1. NbW2B4 [Immm]: DFT-r2SCAN net magnetic moment 0.00 μB per atom
2. BaCaTi2O6 [Amm2, #38]: r2SCAN+rVV10 net magnetic moment 0.00 μB per atom
3. Ti3Fe [Immm]: DFT-r2SCAN net magnetic moment 0.12 μB per atom
4. CaLu2Se4 [Pnma, #62]: DFT-r2SCAN net magnetic moment 0.00 μB per atom